Calculated properties

Q: What does PET-OMat-S (machine-learned potential) give for an atomically thin sheet of Ta2Mo2Se5S3?
A: The E_mix (reference: Mo4Se5S3 and Ta4Se5S3 sheets of the same type) is 4.952 meV per atom.